* kyawthuite (BiSbO₄): a fit to the RPA's screening (on r2SCAN's bands) screening wave vector 1.39 Å⁻¹
* Sc₇ZrV₇O₂₉(CO₃) (Cm): HSE06 formation energy -2.9 eV/atom
* ordered Hf₀.₅Ti₀.₅O₂ (P2/c): r²SCAN shear modulus μ 67 GPa, Young modulus 177 GPa
* Ba2V2O7 (P-1), (100) surface: r²SCAN surface energy per unit area 0.5 J/m²